Within r²SCAN, HgCdBe2Te4 (space group I-4) is found to have a bulk modulus B of 49 GPa.
Within r2SCAN+rVV10, NaBa7Bi3Te3 (space group R3) is found to have a cell volume per atom of 41.1 Å^3/atom.